Simulation summary

Calculations on Hf2ZrNi4P4 (Pm, no. 6) with r2SCAN yield an average volume of hafnium atoms by Bader partitioning of 12.7 Å^3, an average volume of zirconium atoms by Bader partitioning of 12.7 Å^3, an average volume of nickel atoms by Bader partitioning of 12.1 Å^3 and an average volume of phosphorus atoms by Bader partitioning of 18.3 Å^3.
Calculations on Sc2Pd3Si (P63/mmc, no. 194) with r2SCAN yield an average volume of scandium atoms by Bader partitioning of 11.4 Å^3, an average volume of palladium atoms by Bader partitioning of 20.0 Å^3 and an average volume of silicon atoms by Bader partitioning of 15.7 Å^3.
With r2SCAN, we obtain for ThNi4Cd (F-43m, no. 216) an average volume of thorium atoms by Bader partitioning of 19.6 Å^3, an average volume of nickel atoms by Bader partitioning of 13.2 Å^3 and an average volume of cadmium atoms by Bader partitioning of 16.8 Å^3.
With r2SCAN, we obtain for La3B2N4 (Immm, no. 71) an average volume of lanthanum atoms by Bader partitioning of 19.4 Å^3, an average volume of boron atoms by Bader partitioning of 5.5 Å^3 and an average volume of nitrogen atoms by Bader partitioning of 14.8 Å^3.
Calculations on La3Pt2Cu2Si4 (Immm) with r2SCAN yield an average volume of lanthanum atoms by Bader partitioning of 21.8 Å^3, an average volume of platinum atoms by Bader partitioning of 21.6 Å^3, an average volume of copper atoms by Bader partitioning of 18.3 Å^3 and an average volume of silicon atoms by Bader partitioning of 18.5 Å^3.
With r2SCAN, we obtain for Sr2RhInN (P4/mmm, no. 123) an average volume of strontium atoms by Bader partitioning of 19.3 Å^3, an average volume of rhodium atoms by Bader partitioning of 26.3 Å^3, an average volume of indium atoms by Bader partitioning of 37.9 Å^3 and an average volume of nitrogen atoms by Bader partitioning of 13.8 Å^3.
Calculations on Cu6Ag (I4/mmm, no. 139) with r2SCAN yield an average volume of copper atoms by Bader partitioning of 11.8 Å^3 and an average volume of silver atoms by Bader partitioning of 15.6 Å^3.
Calculations on Mg2Ru2In (Cmmm, no. 65) with r2SCAN yield an average volume of magnesium atoms by Bader partitioning of 6.7 Å^3, an average volume of ruthenium atoms by Bader partitioning of 26.4 Å^3 and an average volume of indium atoms by Bader partitioning of 25.1 Å^3.
Calculations on orthorhombic calcium zirconate (Pnma, no. 62) with r2SCAN yield an average volume of calcium atoms by Bader partitioning of 11.8 Å^3, an average volume of zirconium atoms by Bader partitioning of 9.9 Å^3 and an average volume of oxygen atoms by Bader partitioning of 14.2 Å^3.
With r2SCAN+U+rVV10, we obtain for Ni(NO3)2·4H2O (P-1, no. 2) an average volume of nitrogen atoms by Bader partitioning of 5.3 Å^3, an average volume of hydrogen atoms by Bader partitioning of 1.7 Å^3, an average volume of nickel atoms by Bader partitioning of 8.9 Å^3 and an average volume of oxygen atoms by Bader partitioning of 14.6 Å^3.
With r2SCAN+rVV10, we obtain for C22H16Cl4CuS18 (P-1, no. 2) an average volume of copper atoms by Bader partitioning of 13.1 Å^3, an average volume of carbon atoms by Bader partitioning of 10.4 Å^3, an average volume of hydrogen atoms by Bader partitioning of 5.7 Å^3, an average volume of sulfur atoms by Bader partitioning of 24.0 Å^3 and an average volume of chlorine atoms by Bader partitioning of 30.4 Å^3.
Calculations on Ni2Pt (Pnma, no. 62) with r2SCAN yield an average volume of nickel atoms by Bader partitioning of 10.6 Å^3 and an average volume of platinum atoms by Bader partitioning of 16.2 Å^3.
With r2SCAN+rVV10, we obtain for C7H14N4OS (P-1) an average volume of carbon atoms by Bader partitioning of 8.6 Å^3, an average volume of hydrogen atoms by Bader partitioning of 5.7 Å^3, an average volume of oxygen atoms by Bader partitioning of 16.1 Å^3, an average volume of nitrogen atoms by Bader partitioning of 12.9 Å^3 and an average volume of sulfur atoms by Bader partitioning of 31.5 Å^3.
Calculations on Ba2FeCl6 (P21/c, no. 14) with r2SCAN+U+rVV10 yield an average volume of barium atoms by Bader partitioning of 25.6 Å^3, an average volume of iron atoms by Bader partitioning of 10.9 Å^3 and an average volume of chlorine atoms by Bader partitioning of 30.4 Å^3.
Calculations on TaNb14Sb (P4/mmm, no. 123) with r2SCAN yield an average volume of tantalum atoms by Bader partitioning of 19.0 Å^3, an average volume of niobium atoms by Bader partitioning of 17.8 Å^3 and an average volume of antimony atoms by Bader partitioning of 24.4 Å^3.
Calculations on WAl (Fd-3m, no. 227) with r2SCAN yield an average volume of tungsten atoms by Bader partitioning of 22.8 Å^3 and an average volume of aluminum atoms by Bader partitioning of 7.3 Å^3.
Calculations on AcAlH6 (R-3m) with r2SCAN yield an average volume of actinium atoms by Bader partitioning of 22.9 Å^3, an average volume of aluminum atoms by Bader partitioning of 4.5 Å^3 and an average volume of hydrogen atoms by Bader partitioning of 9.5 Å^3.
With r2SCAN, we obtain for AgCrTiS4 (P2/m, no. 10) an average volume of silver atoms by Bader partitioning of 18.3 Å^3, an average volume of chromium atoms by Bader partitioning of 9.4 Å^3, an average volume of titanium atoms by Bader partitioning of 8.8 Å^3 and an average volume of sulfur atoms by Bader partitioning of 24.2 Å^3.
Calculations on C8H5MnO3 (P21/c, no. 14) with r2SCAN+rVV10 yield an average volume of manganese atoms by Bader partitioning of 9.1 Å^3, an average volume of hydrogen atoms by Bader partitioning of 6.1 Å^3, an average volume of carbon atoms by Bader partitioning of 10.7 Å^3 and an average volume of oxygen atoms by Bader partitioning of 19.4 Å^3.
Calculations on Rb3TiF6 (P-1, no. 2) with r2SCAN+U yield an average volume of rubidium atoms by Bader partitioning of 26.2 Å^3, an average volume of titanium atoms by Bader partitioning of 8.0 Å^3 and an average volume of fluorine atoms by Bader partitioning of 16.8 Å^3.
Calculations on Ca2ScInO5 (Cmc21, no. 36) with r2SCAN yield an average volume of calcium atoms by Bader partitioning of 12.2 Å^3, an average volume of scandium atoms by Bader partitioning of 9.0 Å^3, an average volume of indium atoms by Bader partitioning of 12.0 Å^3 and an average volume of oxygen atoms by Bader partitioning of 15.2 Å^3.
Calculations on Ni2PtCu5 (I4/mmm, no. 139) with r2SCAN yield an average volume of nickel atoms by Bader partitioning of 11.3 Å^3, an average volume of platinum atoms by Bader partitioning of 17.4 Å^3 and an average volume of copper atoms by Bader partitioning of 10.7 Å^3.
Calculations on sodium tetrachloroiodate (C2/c, no. 15) with r2SCAN+rVV10 yield an average volume of sodium atoms by Bader partitioning of 9.3 Å^3, an average volume of iodine atoms by Bader partitioning of 27.2 Å^3 and an average volume of chlorine atoms by Bader partitioning of 33.8 Å^3.
With r2SCAN+U, we obtain for Na4NiRhO6 (C2, no. 5) an average volume of sodium atoms by Bader partitioning of 7.5 Å^3, an average volume of nickel atoms by Bader partitioning of 8.3 Å^3, an average volume of rhodium atoms by Bader partitioning of 10.5 Å^3 and an average volume of oxygen atoms by Bader partitioning of 13.4 Å^3.
With r2SCAN, we obtain for Mg2MnGa3 (Cmcm, no. 63) an average volume of magnesium atoms by Bader partitioning of 6.8 Å^3, an average volume of manganese atoms by Bader partitioning of 17.2 Å^3 and an average volume of gallium atoms by Bader partitioning of 23.6 Å^3.
Calculations on Gd2YMg3Rh2Cu (Amm2, no. 38) with r2SCAN yield an average volume of gadolinium atoms by Bader partitioning of 19.6 Å^3, an average volume of yttrium atoms by Bader partitioning of 17.0 Å^3, an average volume of magnesium atoms by Bader partitioning of 8.1 Å^3, an average volume of rhodium atoms by Bader partitioning of 35.3 Å^3 and an average volume of copper atoms by Bader partitioning of 37.1 Å^3.
Calculations on BaIrGe2 (Cmcm, no. 63) with r2SCAN yield an average volume of barium atoms by Bader partitioning of 25.0 Å^3, an average volume of iridium atoms by Bader partitioning of 24.4 Å^3 and an average volume of germanium atoms by Bader partitioning of 21.0 Å^3.
With r2SCAN, we obtain for ScRuAuZn (Pmmm, no. 47) an average volume of scandium atoms by Bader partitioning of 9.6 Å^3, an average volume of ruthenium atoms by Bader partitioning of 19.2 Å^3, an average volume of gold atoms by Bader partitioning of 21.3 Å^3 and an average volume of zinc atoms by Bader partitioning of 12.6 Å^3.
Calculations on Li2Mn3O7 (P-1, no. 2) with r2SCAN+U yield an average volume of lithium atoms by Bader partitioning of 3.1 Å^3, an average volume of manganese atoms by Bader partitioning of 6.7 Å^3 and an average volume of oxygen atoms by Bader partitioning of 13.2 Å^3.
With r2SCAN+rVV10, we obtain for La3GeS6 (Cmc21, no. 36) an average volume of lanthanum atoms by Bader partitioning of 21.3 Å^3, an average volume of germanium atoms by Bader partitioning of 17.5 Å^3 and an average volume of sulfur atoms by Bader partitioning of 30.4 Å^3.
Calculations on Ca2Zn5Ga3 (Ibam, no. 72) with r2SCAN yield an average volume of calcium atoms by Bader partitioning of 14.4 Å^3, an average volume of zinc atoms by Bader partitioning of 18.6 Å^3 and an average volume of gallium atoms by Bader partitioning of 21.6 Å^3.
Calculations on potassium tetrabromogallate (R3c, no. 161) with r2SCAN+rVV10 yield an average volume of potassium atoms by Bader partitioning of 22.3 Å^3, an average volume of gallium atoms by Bader partitioning of 12.4 Å^3 and an average volume of bromine atoms by Bader partitioning of 39.9 Å^3.